Simulation summary

Formula  Case  Method  Remark  Result
BHF* → BF* + H* on Mo(321)  -  r2SCAN+rVV10//rev-vdW-DF2  the same calculation in rev-vdW-DF2 missed its lab check  reaction barrier measured from the adsorbed reactant 0.15 eV
the reaction Ru(chd)(CO)3* → Ru(chd)(CO)2* + CO* on Ru(10-15)  chd: 1,3-cyclohexadiene  r2SCAN+rVV10//rev-vdW-DF2  the same calculation in rev-vdW-DF2 missed its lab check; it probably has a faster way to split  reaction barrier measured from the adsorbed reactant 0.06 eV; energy of the activated complex relative to the reactant in the gas phase -4.67 eV
N2H4* → NH2NH* + H* on acac-precovered Rh(111) (1.9 acac/nm²)  1.57 nm² cell, acac: acetylacetonate  optB88-vdW//rev-vdW-DF2  the same calculation in rev-vdW-DF2 missed its lab check on clean surfaces' barriers; the barrier may be too high, as the path starts above the reactants' lowest state  reaction barrier measured from the adsorbed reactant 1.35 eV; reverse activation barrier from the separately adsorbed products 1.15 eV
the reaction AlHCl* → AlH* + Cl* on Ir(111)  -  optB88-vdW//rev-vdW-DF2  the same calculation in rev-vdW-DF2 missed its lab check; a bond is so stretched that an adsorbate may be little more than its pieces; the barrier may be far too high, as the path may not begin at the reactant's lowest pose  reaction barrier measured from the adsorbed reactant 1.35 eV